- orthorhombic MgGa2Te4 in Fmm2: HLE16 median energy of the optical transitions 4.635 eV
- trigonal dimagnesium silicate (Mg2SiO4) in P-3m1, -2.25% uniaxial strain along [1-100], other dimensions held: r2SCAN median energy of the optical transitions 13.41 eV, energy relative to the unstrained cell 3.582 meV/atom, uniaxial stress, positive in tension -4.850 GPa
- monoclinic hafnium germanate (HfGeO4) in C2/m, on the lattice of TiGeO4: PBEsol median energy of the optical transitions 9.938 eV
- orthorhombic Ag2CaSiS4 in Pmn2_1: PBEsol median energy of the optical transitions 5.534 eV
- CuAu-ordered CuInS2 in P-4m2, -1% uniaxial strain along [110]: r2SCAN median energy of the optical transitions 4.566 eV, energy relative to the unstrained cell 0.315 meV/atom, uniaxial stress, positive in tension -0.442 GPa
- In3Ga4AlP8 in Pm: mBJ median energy of the optical transitions 5.074 eV
- rhombohedral SrP2PtO6 in R-3m: PBEsol (remark: doubtful: two programs disagree under PBEsol) median energy of the optical transitions 6.470 eV
- hexagonal lanthanum(III) fluoride (LaF3) in P6_3/mmc, +2% uniaxial strain along [0001]: LDA median energy of the optical transitions 11.27 eV